beta-Ga2O3 [C2/m], Re on Ga's site, on the 4i site with 6 O neighbours at a mean 2.00 Å
functional: HSE06
remark: spin-orbit coupling matters here, and is left out; less sure for a partly filled d or f shell; the host's gap may be too narrow
(+2/+3) thermodynamic transition level above the valence band edge: 1.06 eV
(+2/+3) thermodynamic transition level below the conduction band edge: 3.17 eV
(+1/+2) thermodynamic transition level above the valence band edge: 1.78 eV
(+1/+2) thermodynamic transition level below the conduction band edge: 2.45 eV

pyridine adsorbed on Ru(0001), with a full layer of H in fcc hollows, coverage 0.99 per nm², intact
functional: r2SCAN+rVV10
deformation energy of the surface: 0.00 eV
adsorbate deformation energy: 0.00 eV
ΔE_int of the deformed adsorbate and slab: -0.53 eV
ΔEc,nl on adsorption (nonlocal dispersion term): -0.40 eV

cubic diamond (C), boron–nitrogen complex (B_C–N_C), in its lowest form at each charge
functional: DD-r2SCAN
(-1/0) thermodynamic transition level above the valence band edge: 4.85 eV
rate of change with pressure of ET − EV for the (0/-1) level: 13 meV/GPa
pressure coefficient of EC − ε(0/-1): -7 meV/GPa

bare W(110), reaction MoO2Cl2 → MoO2Cl2* (between the inhibitors) at a full inhibitor layer of acetylacetone (enol) (bound by Hacac → C5H7O2* + ½ H2; 2.7 per nm²), 1.48 nm² cell
functional: r2SCAN+rVV10
remark: not checked against measurements
energy change of reaction from isolated reactants to adsorbed products: -3.39 eV